DFT results

Rh6Sn5B2(0001) surface (space group P-62m), top layer 3 Rh, then Sn3B
functional: r²SCAN
work function: 4.2 eV